Simulation summary

1. gaseous SiMe(NEt2), name: (diethylamido)(methyl)silicon: r²SCAN-D4//ωB97X-D3(BJ) (remark: not checked against measurements) vertical ionization energy 7.58 eV, adiabatic ionization energy 7.10 eV